Computed values

Ga<sub>2</sub>AlAs<sub>2</sub>Sb (Cm) / r²SCAN / calculated E<sub>g</sub>^dir: 0.755 eV
LaCuOS (P4/nmm), under +1% of biaxial strain in the (001) plane / GGA-PBEsol / unit cell dimension a: 3.975 angstrom / cell parameter along the c axis: 8.288 angstrom [measured: unstrained LaCuOS (ZrCuSiAs type, P4/nmm): a = 3.993, c = 8.553 Å]
LiMg2Sn (Cm), (010) surface, 6.7 Å film / DFT-LDA / average nearest-neighbor distance: 2.892 angstrom / distance between the top and bottom atomic planes of the slab: 5.776 angstrom / shortest interatomic contact: 2.789 angstrom
bcc In(111) surface, 8.6 Å film / GGA-PBEsol / work function φ: 4.0 eV [measured: In (I4/mmm): work function = 4.1 eV]
InAlO3 (R3c) / DFT-LDA / direction-averaged hole mass m<sub>h</sub> (harmonic mean): 2.764 m₀
Ge<sub>3</sub>Si<sub>2</sub>C<sub>3</sub>(11-20) surface (P3m1), 6.6 Å film / GGA-PBE / surface energy σ: 0.8 J/m^2
TaNbTe8 (P422), neutral Ta-on-Nb antisite, 40-atom cell / GGA-PBEsol / avg. 1NN radial relaxation around the defect (+ outward, − inward): -0.001 angstrom / largest atomic shift in the host crystal: 0.054 angstrom
LiZnN (F-43m), (110) surface, 5.2 Å film / GGA-PBE / CBM depth below vacuum: 3.4 eV
YHfNi4 (F-43m) / revPBE / electronic DOS in a window of about ±0.4 eV centered on the Fermi energy: 0.744 states/eV per atom
KMgNiO<sub>6</sub>I(11-20) surface (P312), 10.4 Å film / HSE / calculated VBM–CBM gap: 1.9 eV
Cd<sub>2</sub>TiSnO<sub>6</sub> (R3), In<sub>Cd</sub> (site 1 of 2), 1 in 8 / PET-OMAD-S (machine-learned potential) / energy of substitution: -0.7 eV
TaNb<sub>3</sub>P<sub>4</sub> (C2) / PET-OMAD-S (machine-learned potential) / B<sub>0</sub>: 183 GPa
ZrSn<sub>2</sub>GeO<sub>8</sub> (I-4) / MACE-MPA-0 (machine-learned potential) / highest zone-center phonon frequency of the computed cell: 695.8 cm-1
L12-ordered Fe<sub>3</sub>Pt, Pb<sub>Pt</sub>, 1 in 8 / GGA-PBEsol (remark: doubtful) / energy of substitution: 1.9 eV
CsCl-type TiRu(110) surface, 6.5 Å film / r²SCAN / electronic DOS in a window of about ±0.2 eV centered on the Fermi energy: 0.658 states/eV per atom
Li2CdCl4 (Fd-3m) / PBE+D3 / B<sub>0</sub>: 33 GPa
HfZrTi2O8 (Pmmm) / HSE03 (remark: doubtful: it includes the strain energy of another functional's geometry) / E<sub>mix</sub> (ref. HfTiO<sub>4</sub> and ZrTiO<sub>4</sub>, both Pmmm): 0.286 meV per atom
MgScB<sub>4</sub> (Pmmm), neutral v<sub>B</sub> (site 2 of 2), 24-atom cell, from the pure elements / SevenNet-l3i5 (machine-learned potential) / formation energy E<sub>f</sub>: 2.1 eV
Al4HfZrC5 (R3m), neutral C vacancy (site 5 of 5), 33-atom cell, from the pure elements / GGA-PBEsol / formation energy E<sub>f</sub>: 0.3 eV
CSi7 (P3m1), (11-20) surface, 3.6 Å film / WC / CBM depth below vacuum: 4.3 eV
α-LiIO<sub>3</sub>(10-10) surface, 9.4 Å film / GGA-PBEsol / surface energy σ: 0.5 J/m^2
calcite (CaCO<sub>3</sub>) / GGA-PBEsol / static k value: 9 [measured: static permittivity = 8 (calcite, 300 K)]
alumotantite (AlTaO<sub>4</sub>), (010)-oriented surface, 5.6 Å film / GGA-PBE (remark: doubtful: it includes the strain energy of another functional's geometry) / surface energy σ: 0.8 J/m^2
MgSn5O6 (Cm) / HSE06+D3(BJ)-ATM / calculated largest E<sub>g</sub> near the Fermi energy: 1.289 eV / calculated electronic gap between occupied and empty levels: 1.289 eV